{"formula": "RaSrSTe", "sg": "R3m", "xc": "HSE06", "θD from the mean sound velocity [K]": 199.0}
{"formula": "Sr2AgO2Cl", "sg": "R-3m", "xc": "PBEsol", "θD from the mean sound velocity [K]": 243.9}
{"formula": "O5Sc2Sr3Te", "sg": "P4/mmm", "xc": "r²SCAN", "θD from the mean sound velocity [K]": 406.5}
{"formula": "In4AlN5", "sg": "Cm", "xc": "PET-OMat-S+D3(BJ) (machine-learned potential)", "θD from the mean sound velocity [K]": 428.4}
{"formula": "ordered In0.875Al0.125P", "sg": "Amm2", "xc": "PET-MAD-S 1.6 (machine-learned potential)", "θD from the mean sound velocity [K]": 302.5}
{"formula": "Hf2InTe4", "sg": "P2/m", "xc": "PBEsol", "θD from the mean sound velocity [K]": 164.2}
{"formula": "Ag2Sn", "sg": "Cmcm", "case": "lattice parameters set to Ag2Al values", "xc": "r²SCAN", "θD from the mean sound velocity [K]": 259.1}
{"formula": "Cu5Pt", "sg": "Cmmm", "case": "at 5 GPa", "xc": "PBEsol", "θD from the mean sound velocity [K]": 355.6}